Task: estimate the r²SCAN+rVV10//rev-vdW-DF2 result for the surface step Si3H8* + Cl* → SiH3SiH2SiH2* + HCl* on the Co/Si-terminated CoSi(100) surface at a preadsorbed Cl coverage of 8.5 nm⁻² (in-plane cell area 1.17 nm²) (remark: the same calculation in rev-vdW-DF2 missed its lab check on clean surfaces' barriers; the surface itself rearranges; the layer rearranges into a higher form than its reference, and a lower one may exist; the barrier may be too high, as the path starts above the reactants' lowest state; the slab's lower magnetic state isn't used).
Answer: reverse activation energy relative to the separately adsorbed products 1.80 eV

Task: estimate the optB88-vdW//rev-vdW-DF2 result for the OH* → H* + O* elementary step on the (112) facet of tetragonal WSi2 (Si termination, 14.5 O/nm² precoverage) (in-plane cell area 1.24 nm²) (remark: the same calculation in rev-vdW-DF2 missed its lab check on clean surfaces' barriers; the surface itself rearranges; the layer rearranges into a lower form than its reference; the layer rearranges into a higher form than its reference, and a lower one may exist; the layer has a lower arrangement that the search missed; may include a further rebuilding of the surface).
Answer: reverse activation energy relative to the separately adsorbed products 2.06 eV

Task: estimate the r²SCAN+rVV10//rev-vdW-DF2 result for the surface step AlH(CH3)2(ads) → AlH(CH3)(ads) + CH3(ads) on Al/Ni-terminated NiAl(110) with a preadsorbed Cp coverage of 2.4 nm⁻² (in-plane cell area 1.64 nm²) (remark: the same calculation in rev-vdW-DF2 missed its lab check on clean surfaces' barriers; the search may have missed a lower arrangement of the layer).
Answer: reverse activation energy relative to the separately adsorbed products 0.38 eV

Task: estimate the optB88-vdW//rev-vdW-DF2 result for the splitting of surface-bound N2H4 into 2 surface-bound NH2 fragments on rhodium(111) with a pre-existing fluorine coverage of 11.9 atoms per nm² (in-plane cell area 1.01 nm²) (remark: the same calculation in rev-vdW-DF2 missed its lab check on clean surfaces' barriers; the layer rearranges into a higher form than its reference, and a lower one may exist).
Answer: reverse activation energy relative to the separately adsorbed products 1.42 eV